Calculated properties

Calculations on Ba3Cu3Si2 (R-3m) with r2SCAN yield an electronic DOS in a window of about ±0.4 eV centered on the Fermi energy of 0.376 states/eV per atom.
With PET-OMat-S (machine-learned potential), we obtain for neutral antisite As on the P sublattice (As_P) (site 5 of 6) in Nb₄AsP₃ (Cm, No. 8) (vs. pure elements, 32 atoms/cell) an E_form of 0.7 eV.